Calculations on a 2D form of 1T-hafnium diselenide (4 layers thick) with PBE+D3(BJ) yield a cleavage energy Ecl of 0.5 J/m2.
With rVV10, we obtain for a 2D form of HfSn3S8 (#164) (2 layers thick) a cleavage energy Ecl of 0.4 J/m2.